First-principles data

Calculations on the CuZn$_2$Al(100) surface in Pmmn (6.4 Å film) with DFT-LDA (remark: doubtful: it includes the strain energy of another functional's geometry) yield a surface formation energy of 1.41 J m⁻². With r²SCAN+rVV10, we obtain for the scheelite-type lithium scandium tetrafluoride(001) surface (7.5 Å film) a surface formation energy of 0.67 J m⁻². Calculations on the Li$_2$CdSb(110) surface in Fm$\bar{3}$m (9.5 Å film) with DFT (PBEsol) yield a surface formation energy of 0.52 J m⁻². Calculations on the Mg$_3$WRh$_4$(100) surface in I4/mmm (4.3 Å film) with WC (remark: doubtful: it includes the strain energy of another functional's geometry) yield a surface formation energy of 1.87 J m⁻². Calculations on the (001) surface of yttrium(III) telluride (Y$_2$Te$_3$) in Fddd (19.3 Å film) with DFT-LDA (remark: doubtful: it includes the strain energy of another functional's geometry) yield a surface formation energy of 0.49 J m⁻². Calculations on the Y$_4$SiAs$_2$Se(100) surface in I$\bar{4}$m2 (8.6 Å film) with SOGGA (remark: doubtful: it includes the strain energy of another functional's geometry) yield a surface formation energy of 0.84 J m⁻². Calculations on the (010) surface of SrZrSe3 in Pnma (7.9 Å film) with PET-OMAD-S (machine-learned potential) yield a surface formation energy of 0.59 J m⁻². Calculations on the (10-11) surface of Ba3Sr2In4 in P-3m1 (13.8 Å film) with DFT (PBEsol) yield a surface formation energy of 0.59 J m⁻².